First-principles data

compound & symmetry & case & functional & result & measured \\
\hline
tenorite (CuO) & - & - & r2SCAN+U & mass per unit volume 6.15 g/cc; formation energy with respect to competing phases -148 meV atom⁻¹ & density = 6.4 g/cm³ (tenorite) \\
O7 Tb2 Tc2 & Fd$\bar{3}$m & - & r²SCAN & mass per unit volume 7.73 g/cc; formation energy with respect to competing phases -53 meV atom⁻¹ & - \\
β-GeS$_2$ & - & non-spin-polarized & r2SCAN+rVV10 & mass per unit volume 2.93 g/cc; E$_{coh}$ per atom 3.80 eV/atom & GeS2 (phase not stated): cohesive energy = 3.63 eV per atom (heats of formation); GeS2 (α (high-temperature form), P21/c): density = 2.935 g/cm³ \\
YScO2(O2) & C2/m & no spin & r²SCAN & mass per unit volume 4.67 g/cc; E$_{coh}$ per atom 6.41 eV/atom & - \\
Al11 Au4 Mg5 & C2/m & - & r²SCAN & mass per unit volume 5.54 g/cc; E$_{coh}$ per atom 3.39 eV/atom; N(E$_F$) 0.21 per eV per atom & - \\
Ga1 In1 O2 & R$\bar{3}$m & - & r²SCAN & mass per unit volume 7.22 g/cc; formation energy with respect to competing phases 253 meV atom⁻¹; E$_{coh}$ per atom 4.17 eV/atom; N(E$_F$) 0.10 per eV per atom & - \\
NbV7O8 & I-42m & - & HSE & mass per unit volume 5.99 g/cc; formation energy with respect to competing phases 134 meV atom⁻¹ & - \\
Au5BO4 & P21/c & - & r²SCAN & mass per unit volume 11.98 g/cc; formation energy with respect to competing phases 66 meV atom⁻¹; E$_{coh}$ per atom 4.10 eV/atom; N(E$_F$) 0.12 per eV per atom & - \\
OsCu2Zn3 & Cmmm & - & r²SCAN & mass per unit volume 11.07 g/cc; formation energy with respect to competing phases 135 meV atom⁻¹; E$_{coh}$ per atom 3.36 eV/atom; N(E$_F$) 0.21 per eV per atom & - \\
Na4WSe4S & P-1 & - & r²SCAN & mass per unit volume 3.65 g/cc; formation energy with respect to competing phases 46 meV atom⁻¹; E$_{coh}$ per atom 3.49 eV/atom & - \\
Cr1 Nb12 O10 & P4/mmm & - & r²SCAN & mass per unit volume 7.40 g/cc; formation energy with respect to competing phases 45 meV atom⁻¹; E$_{coh}$ per atom 6.63 eV/atom; N(E$_F$) 0.33 per eV per atom & - \\
In5 O4 Sc1 & R$\bar{3}$m & - & r²SCAN & mass per unit volume 6.43 g/cc; formation energy with respect to competing phases 53 meV atom⁻¹; E$_{coh}$ per atom 4.42 eV/atom; N(E$_F$) 0.16 per eV per atom & - \\
C1 In1 Lu3 & Cmcm & - & r²SCAN & mass per unit volume 9.89 g/cc; formation energy with respect to competing phases 134 meV atom⁻¹; E$_{coh}$ per atom 5.17 eV/atom; N(E$_F$) 0.24 per eV per atom & - \\
Be1 Mg1 O3 Zn1 & Pna2$_1$ & - & r²SCAN & mass per unit volume 4.13 g/cc; formation energy with respect to competing phases 61 meV atom⁻¹; E$_{coh}$ per atom 5.05 eV/atom & - \\
AgRuTaO5 & P21/c & - & r²SCAN & mass per unit volume 8.28 g/cc; formation energy with respect to competing phases 65 meV atom⁻¹; E$_{coh}$ per atom 5.69 eV/atom & - \\
ZnAl2S4 & I-4 & no spin & r2SCAN+rVV10 & mass per unit volume 2.86 g/cc; E$_{coh}$ per atom 4.27 eV/atom & ZnAl2S4 (wurtzite, P63mc): density = 2.727 g/cm³ (calculated from lattice parameters) \\